Simulation summary

tetragonal LiBPbO4 [I-4] was studied in DFT-r2SCAN (remark: doubtful: it includes the strain energy of another functional's geometry), where its enthalpy of formation equals -1.79 eV/atom. Within PBE+D3(BJ), rhombohedral Hg2AsI [R3m] is found to have an average DOS within approximately ±0.2 eV of the Fermi level of 0.084 states/eV per atom. Within GFN1-xTB (tight binding), trigonal SnSi5C6 [P3m1] is found to have a CBM effective mass of 0.84 mₑ. trigonal NiPtCoSi6 [P3m1] was studied in revTPSS (remark: doubtful: it includes the strain energy of another functional's geometry), where its enthalpy of formation equals -0.47 eV/atom. rhombohedral SnHgGeO [R3m] was studied in SevenNet-l3i5 (machine-learned potential), where its elastic stiffness constant C44 equals 13.48 GPa, its ν_VRH equals 0.380, its isotropic aggregate V_P equals 2.905 km/s, its polycrystalline transverse sound velocity equals 1.280 km/s and its θ_D from elastic constants equals 147.9 K. Zn6STe5 [Cm] was studied in DFT-PBE, where its V/N equals 27.6 Å³ per atom. BaSrTi2O6 [Amm2] was studied in DFT-PBEsol, where its CBM effective mass equals 0.62 mₑ. tetragonal SnSiO4 [P-421m] (biaxially strained by +1.5% in the (001) plane) was studied in MACE-MPA-0 (machine-learned potential), where its V/N equals 10.4 Å³ per atom. RbCd2AsTe [I-4m2] was studied in DFT-PBE (remark: without LO-TO splitting), where its ω_max(Γ) equals 171 cm-1. trigonal Al3InB2N6 [P3m1] was studied in DFT-PBE, where its CBM effective mass equals 0.52 mₑ. Within PBEsol+D3(BJ), B3Sb2As [Imm2] is found to have a hole conductivity effective mass (directional harmonic mean) of 0.216 mₑ. Within GFN1-xTB (tight binding), monoclinic B6N5P [Cm] (biaxially strained by -1% in the (010) plane) is found to have a calculated min. direct gap of 4.599 eV. Within DFT-PBE, Pb2SSe [C2/m] (remark: doubtful) is found to have a CBM effective mass of 0.14 mₑ. Within PBE+D3(BJ), orthorhombic MoW3Se4Te4 [Pmm2] (uniaxially strained by -3% along [001], zero transverse strain) is found to have a CBM effective mass of 0.52 mₑ. tetragonal InZnLa6C2 [P4/mmm] was studied in DFT-PBE, where its average DOS within approximately ±0.2 eV of the Fermi level equals 1.009 states/eV per atom. monoclinic TlCu2Se2O10 [C2/m] (biaxially strained by -3% in the (001) plane) was studied in DFT-PBEsol, where its V/N equals 14.5 Å³ per atom. Within DFT-PBE, cubic Ni4SiGeO8 [F-43m] (biaxially strained by -1.5% in the (001) plane) is found to have a V/N of 9.8 Å³ per atom. triclinic K4TeO5 [P-1] was studied in DFT-PBEsol, where its V/N equals 16.7 Å³ per atom. tetragonal ZrHf3S8 [P-4m2] was studied in DFT-PBE, where its enthalpy of formation equals -1.31 eV/atom. Within DFT (LDA), tetragonal TiHfO4 [P-4m2] is found to have a V/N of 10.0 Å³ per atom. Within DFT-r2SCAN, Li4CTe6O [P-62m] (remark: doubtful) is found to have an average DOS within approximately ±0.4 eV of the Fermi level of 0.360 states/eV per atom. A free-standing 2D crystal of BiSbTe3 (biaxially strained in plane by +1.6%) was studied in HSE06@PBE, where its EA equals 4.29 eV. trigonal ReMo2TiS8 [P3m1] was studied in DFT-PBEsol, where its magnetic moment per atom equals 0.03 μB/atom. Within PET-MAD-S 1.6 (machine-learned potential), rhombohedral V2Ti2WC5 [R3m] (biaxially strained by +2.4% in the (0001) plane) is found to have a V/N of 10.0 Å³ per atom. Within DFT-PBE, trigonal Cu2Pt [P-3m1] (biaxially strained by +0.5% in the (0001) plane) is found to have a lattice parameter a of 2.712 angstrom, a unit cell dimension c of 6.368 angstrom, a density of 13.19 g/cm³, an average distance from each atom to its closest neighbor of 2.585 angstrom, a min. Cu–1NN distance of 2.531 angstrom and a d_max from Cu to its first coordination shell of 2.712 angstrom. Within SCAN, a free-standing 2D crystal of MoWS4 (constrained to the WMoSe4 lattice) is found to have an EA of 4.90 eV. Within PET-OMat-S (machine-learned potential), tetragonal CaSrTe2 [P4/mmm] is found to have an elastic stiffness constant C44 of 16.13 GPa, a ν_VRH of 0.249, an isotropic aggregate V_P of 3.796 km/s, a polycrystalline transverse sound velocity of 2.195 km/s and a θ_D from elastic constants of 220.7 K. Experimentally, MnAs (P63/mmc) has an ordered moment of 3.5 μB (NiAs type, powder, for Mn, 130 K, magnetic form factor extrapolated to zero scattering vector, neutron diffraction). MnAs [P63/mmc] was studied in DFT-PBE, where its average DOS within approximately ±0.2 eV of the Fermi level equals 0.678 states/eV per atom, its average v_F equals 3.369 10⁵ m/s, its near-E_F spin polarization equals -18.33 % and its largest on-site spin moment equals 2.782 Bohr magnetons. rhombohedral SnZnO3 [R3c] was studied in DFT-r2SCAN, where its static dielectric constant κ equals 15.8. A free-standing 2D crystal of CrSBr was studied in DFT-HSE06, where its EA equals 4.88 eV. monoclinic CrMo2Sc [P2/m] (biaxially strained by +1% in the (100) plane) was studied in DFT-PBEsol, where its lattice parameter a equals 2.719 angstrom, its lattice parameter b equals 4.351 angstrom, its unit cell dimension c equals 5.267 angstrom, its density equals 7.819 g/cm³, its average distance from each atom to its closest neighbor equals 2.661 angstrom and its min. Cr–1NN distance equals 2.642 angstrom. Within CHGNet 0.3.0+D3(BJ) (machine-learned potential), monoclinic Sn2GeSe6 [C2/m] (biaxially strained by -1.2% in the (001) plane) is found to have a V/N of 23.6 Å³ per atom.